DFT results

InP, N_P–Vac_P center, in the lowest form on its migration path | DD-r2SCAN (remark: a rival form or path lies close; the same calculation in r2SCAN missed its lab check) | lowest principal value of the defect elastic dipole, q = -1, Fermi energy at the valence-band maximum (expansion positive) -25.8 eV | middle eigenvalue of the elastic dipole tensor, charge state -1, E_F at the valence band maximum (positive for lattice expansion) -24.7 eV | highest elastic dipole principal value for the defect with charge -1, Fermi level at the top of the valence band (expansion positive) -13.3 eV
magnesium cluster (n = 4) on a bare ZrN(100) substrate, lowest heaped or upright form | r2SCAN+rVV10 (remark: the program warned about an electronic state) | smallest Mg-Mg separation within the cluster 2.99 Å | d_min to surface N 2.22 Å | total Hirshfeld spin moment of the cluster 0.3 μ_B | cluster–support adhesion energy, E_adh (gas-phase cluster fixed in the adsorbed geometry as reference, positive for binding) 3.46 eV
monoclinic ZrO2, point defect N_i, net spin 0 μB at charge +3 and 1 μB at charge +2 | r2SCAN meta-GGA (remark: this method missed its lab check) | (3+/2+) level relative to the valence band maximum 0.47 eV | (3+/2+) level's depth below the conduction band minimum 3.69 eV
In-Ga-Zn oxide (amorphous, 2:3:1 metal atomic ratio), O atom (bonded to 2 In and 1 Ga at 1.86 to 2.11 Å), defect-free, quenched sample 6 | LAK on r2SCAN geometries (remark: such values missed their lab check; a learned potential made the glass) | nuclear quadrupole coupling constant C_Q of ¹⁷O 4.38 MHz
hafnon (HfSiO4), Ti_Hf–Vac_O center, in its lowest form at each charge | HSE06 hybrid DFT (remark: not checked against measurements) | hydrostatic strain-induced shift in formation energy for charge state q = 0 at ΔV/V = -1.5% -228 meV | hydrostatic strain-induced shift in formation energy for charge state q = 0 at ΔV/V = +1.5% 200 meV | ΔE_form (-2% biaxial strain, (001) plane, q = 0) -466 meV | ΔE_form (-1% strain, uniaxial stress ∥ [100], q = 0, most stable orientation) -108 meV | ΔE_form (+1% strain, uniaxial stress ∥ [100], q = 0, most stable orientation) 67 meV
reaction AlH2(Me-amd)* → AlH2* + Me-amd* on Al/Cu-terminated θ-CuAl2(101), Me-amd: N,N'-dimethylacetamidinate | harmonic transition-state theory on optB88-vdW//rev-vdW-DF2 (remark: the same calculation in rev-vdW-DF2 missed its lab check on barriers) | log10 k_fwd (s⁻¹) at 200 °C 9.8 | log10 k_fwd (s⁻¹) at 300 °C 10.5 | log10 k_fwd (s⁻¹) at 400 °C 10.9 | common logarithm of the rate constant of the back reaction in s⁻¹ per site, at 300 °C and unit coverages 12.1 | log10 of the fraction of gas-phase collisions with the surface that lead to reaction at 300 °C 0.0
reconstructed, unterminated β-Si3N4(0001) slab, one impact of a neutral 15 eV Ar atom, incident along the normal, aimed at a point 0.1 Å from the middle of the widest gap between the top atoms, on a line that passes 0.24 Å from N 1.7 Å below the top and 1.54 Å from Si 1.9 Å below the top, slab at 0 K | r2SCAN molecular dynamics (remark: one trajectory, not a mean) | maximum depth d_max of Ar below the topmost host atom (negative above it) 0.63 Å | minimum projectile–N separation during the impact 1.90 Å | minimum projectile–Si separation during the impact 2.07 Å | maximum recoil energy of any Si target atom 0.72 eV | maximum recoil energy of any N target atom 4.90 eV
melt-quenched amorphous InGaZnO4 (quench rate 270 K/ps), O atom (neighbours Zn at 1.93 Å (which has 4 O), Zn at 1.94 Å (3 O), Zn at 1.98 Å (4 O), In at 2.34 Å (6 O)), defect-free, quenched sample 6, 1 eV broadening, energy scale calibrated to ZnO's measured peak | r2SCAN with a full core hole (remark: such values missed their lab check; a learned potential made the glass) | O K-edge NEXAFS peak position (5th of 5) 546.3 eV